## Hf-doped InGaZnO4 (R3m, 11.1% of Zn sites substituted, 1.4×10²¹ cm⁻³), crystal with Ga and Zn in separate layers, periodic array of neutral dopants, at the undoped r2SCAN lattice, no spin-orbit coupling
TASK on r2SCAN geometries results
remark: not checked against measurements
v_doped/v_undoped (band velocity at the Fermi surface, supercell folding corrected): 1.01
unfolded spectral weight at the Fermi wave vector kF: 97 %
hafnium admixture in the band at the Fermi energy: 1.0 %
contribution of the replaced host atom to the band at the Fermi surface before doping: 1.1 %

## P-4m2 phase of Si3Ge in which aluminum substitutes for 4.17% of the silicon atoms (1.5×10²¹ dopants per cm³), ordered alloy, periodic array of neutral dopants, site beside 2 Si and 2 Ge, at the undoped r2SCAN lattice, site symmetry mm2, no spin-orbit coupling
TASK on r2SCAN geometries results
remark: not checked against measurements; another form is close in energy, and other methods may prefer it
v_doped/v_undoped (band velocity at the Fermi surface, supercell folding corrected): 0.98
unfolded spectral weight at the Fermi wave vector kF: 81 %
aluminum admixture in the band at the Fermi energy: 5.1 %
contribution of the replaced host atom to the band at the Fermi surface before doping: 2.8 %

## heavily lanthanum-doped β-Ga2O3 (C2/m) with dopants occupying 4.17% of the gallium sites (1.6×10²¹ atoms/cm³), periodic array of neutral dopants, site beside 6 O, at the undoped r2SCAN lattice, site symmetry m, no spin-orbit coupling
TASK on r2SCAN geometries results
remark: not checked against measurements
doped-to-undoped conduction band velocity ratio at the filling level for one electron per dopant, corrected for supercell band folding: 1.01
conduction-band unfolding weight at the nominal Fermi energy for one electron per impurity: 91 %
contribution of lanthanum orbitals to the conduction band at the hypothetical Fermi surface for one electron per dopant: 0.6 %
projected weight of the undoped conduction band on the atom to be replaced, at the level one electron per dopant would reach: 2.1 %

## Ga-doped 4H-SiC (P6₃mc, 1.3×10²¹ cm⁻³, 2.78% of Si sites substituted), periodic array of neutral dopants, site beside 4 C (hexagonal), at the undoped r2SCAN lattice, site symmetry 3m, no spin-orbit coupling
TASK on r2SCAN geometries results
remark: not checked against measurements; another form is close in energy, and other methods may prefer it; the mass is rough, as the band is strongly mixed
v_doped/v_undoped (band velocity at the Fermi surface, supercell folding corrected): 0.94

## 3C-SiC (F-43m) with Ge on 3.12% of the Si sites (1.5×10²¹ cm⁻³), periodic array of neutral dopants, at the undoped r2SCAN lattice, no spin-orbit coupling
TASK on r2SCAN geometries results
remark: not checked against measurements
doped-to-undoped conduction band velocity ratio at the filling level for one electron per dopant, corrected for supercell band folding: 0.99
conduction-band unfolding weight at the nominal Fermi energy for one electron per impurity: 99 %
contribution of germanium orbitals to the conduction band at the hypothetical Fermi surface for one electron per dopant: 2.4 %
projected weight of the undoped conduction band on the atom to be replaced, at the level one electron per dopant would reach: 2.3 %

## InP (F-43m) with S on 6.25% of the P sites (1.2×10²¹ cm⁻³), periodic array of neutral dopants, at the undoped r2SCAN+rVV10 lattice, no spin-orbit coupling
r²SCAN results
remark: not checked against measurements
v_doped/v_undoped (band velocity at the Fermi surface, supercell folding corrected): 1
unfolded spectral weight at the Fermi wave vector kF: 79 %
sulfur admixture in the band at the Fermi energy: 5.3 %
contribution of the replaced host atom to the band at the Fermi surface before doping: 2.6 %

## 2H-WS2 (P63/mmc) with Br on 2.08% of the S sites (7.7×10²⁰ cm⁻³), bulk layered crystal, periodic array of neutral dopants, at the undoped r2SCAN+rVV10 lattice, no spin-orbit coupling
r2SCAN on r2SCAN+rVV10 geometries results
remark: not checked against measurements; its carriers are neither clearly free nor bound
doped-to-undoped conduction band velocity ratio at the filling level for one electron per dopant, corrected for supercell band folding: 0.98
conduction-band unfolding weight at the nominal Fermi energy for one electron per impurity: 86 %
contribution of bromine orbitals to the conduction band at the hypothetical Fermi surface for one electron per dopant: 1.5 %
projected weight of the undoped conduction band on the atom to be replaced, at the level one electron per dopant would reach: 0.5 %

## P-4m2 Si3Ge with 3.8×10²⁰ Al atoms/cm³ occupying 1.04% of the Si positions, ordered alloy, periodic array of neutral dopants, site beside 2 Si and 2 Ge, at the undoped r2SCAN lattice, site symmetry mm2, no spin-orbit coupling
r²SCAN results
remark: not checked against measurements; another form is close in energy, and other methods may prefer it
v_doped/v_undoped (band velocity at the Fermi surface, supercell folding corrected): 0.97
unfolded spectral weight at the Fermi wave vector kF: 91 %
aluminum admixture in the band at the Fermi energy: 2.2 %
contribution of the replaced host atom to the band at the Fermi surface before doping: 0.7 %

## GaAs (F-43m) with 6.25% of the As atoms replaced by Se (1.4×10²¹ cm⁻³), periodic array of neutral dopants, at the undoped r2SCAN lattice, no spin-orbit coupling
r²SCAN results
remark: not checked against measurements
v_doped/v_undoped (band velocity at the Fermi surface, supercell folding corrected): 0.97
unfolded spectral weight at the Fermi wave vector kF: 91 %
selenium admixture in the band at the Fermi energy: 4.9 %
contribution of the replaced host atom to the band at the Fermi surface before doping: 2.4 %

## heavily zirconium-doped β-Ga2O3 (C2/m) with dopants occupying 4.17% of the gallium sites (1.6×10²¹ atoms/cm³), periodic array of neutral dopants, site beside 6 O, at the undoped r2SCAN lattice, site symmetry m, no spin-orbit coupling
TASK on r2SCAN geometries results
remark: not checked against measurements
v_doped/v_undoped (band velocity at the Fermi surface, supercell folding corrected): 0.98
unfolded spectral weight at the Fermi wave vector kF: 95 %
zirconium admixture in the band at the Fermi energy: 1.4 %
contribution of the replaced host atom to the band at the Fermi surface before doping: 2.1 %

## SiC (polytype 4H, P63mc) with 7.6×10²⁰ cm⁻³ of Sb impurities at 1.56% occupancy of the Si sublattice, periodic array of neutral dopants, site beside 4 C (hexagonal), at the undoped r2SCAN lattice, site symmetry 3m, no spin-orbit coupling
LAK on r2SCAN geometries results
remark: not checked against measurements; another form is close in energy, and other methods may prefer it
v_doped/v_undoped (band velocity at the Fermi surface, supercell folding corrected): 0.99
unfolded spectral weight at the Fermi wave vector kF: 98 %
antimony admixture in the band at the Fermi energy: 7.9 %
contribution of the replaced host atom to the band at the Fermi surface before doping: 1.2 %

## SiGe (F-43m) with 6.25% of the Si atoms replaced by Sn (1.5×10²¹ cm⁻³), ordered alloy, periodic array of neutral dopants, at the undoped r2SCAN lattice, no spin-orbit coupling
LAK on r2SCAN geometries results
remark: not checked against measurements
doped-to-undoped conduction band velocity ratio at the filling level for one electron per dopant, corrected for supercell band folding: 1.01
conduction-band unfolding weight at the nominal Fermi energy for one electron per impurity: 97 %
contribution of tin orbitals to the conduction band at the hypothetical Fermi surface for one electron per dopant: 3.9 %
projected weight of the undoped conduction band on the atom to be replaced, at the level one electron per dopant would reach: 3.0 %

## F-43m InAs containing 6.6×10²⁰ cm⁻³ of Si_As defects (3.7% of As sites), periodic array of neutral dopants, at the undoped r2SCAN+rVV10 lattice, no spin-orbit coupling
LAK on r2SCAN geometries results
remark: not checked against measurements
v_doped/v_undoped (band velocity at the Fermi surface, supercell folding corrected): 1
unfolded spectral weight at the Fermi wave vector kF: 88 %
silicon admixture in the band at the Fermi energy: 6.4 %
contribution of the replaced host atom to the band at the Fermi surface before doping: 2.7 %

## heavily tin-doped 3C-SiC (F-43m, doping concentration 3.0×10²¹ cm⁻³, 6.25% Si-site substitution), periodic array of neutral dopants, at the undoped r2SCAN lattice, no spin-orbit coupling
HSE06 on r2SCAN geometries results
remark: not checked against measurements
doped-to-undoped conduction band velocity ratio at the filling level for one electron per dopant, corrected for supercell band folding: 0.99
conduction-band unfolding weight at the nominal Fermi energy for one electron per impurity: 97 %
contribution of tin orbitals to the conduction band at the hypothetical Fermi surface for one electron per dopant: 7.6 %
projected weight of the undoped conduction band on the atom to be replaced, at the level one electron per dopant would reach: 4.7 %

## In-doped β-Ga2O3 (C2/m, 2.5% of Ga sites substituted, 9.5×10²⁰ cm⁻³), periodic array of neutral dopants, site beside 6 O, at the undoped r2SCAN lattice, no spin-orbit coupling
TASK on r2SCAN geometries results
remark: not checked against measurements
doped-to-undoped conduction band velocity ratio at the filling level for one electron per dopant, corrected for supercell band folding: 1
conduction-band unfolding weight at the nominal Fermi energy for one electron per impurity: 99 %
contribution of indium orbitals to the conduction band at the hypothetical Fermi surface for one electron per dopant: 1.7 %
projected weight of the undoped conduction band on the atom to be replaced, at the level one electron per dopant would reach: 1.3 %

## heavily gallium-doped 3C-SiC (F-43m, doping concentration 1.8×10²¹ cm⁻³, 3.7% C-site substitution), periodic array of neutral dopants, at the undoped r2SCAN lattice, no spin-orbit coupling
LAK on r2SCAN geometries results
remark: not checked against measurements
band velocity relative to the undoped band's (corrected for the array's band folding, valence band, at the level that one hole per dopant would reach): 0.78
Bloch spectral weight retained by the unfolded valence band at the level corresponding to one hole per dopant: 67 %
share of the band on Ga (valence band, at the level that one hole per dopant would reach): 2.1 %
share of the band on the replaced atom before doping (valence band, at the level that one hole per dopant would reach): 2.7 %